According to r²SCAN+rVV10, Co(0001) deposited on SnO2(101) (remark: this method failed a lab check: a work of adhesion's change between two substrates) has an ideal work of separation (W_sep) of 2.38 J m⁻², a min(W_sep, 2γ_metal) of 2.38 J m⁻² and a contact angle of 94 °.